F adsorbed on clean Mo(110), coverage 28.6 nm⁻², 0.84 nm² cell; r²SCAN+rVV10 (remark: a rebuilt layer, which a real surface needn't reach; from a provisional projection); ⟨ICOHP⟩ of intact Mo–Mo back bonds, before modification, surface Mo sites taking up 3 added F: -2.27 eV; mean ICOHP of the intact Mo–Mo back bonds after modification, for surface Mo bonded to 3 added F: -2.13 eV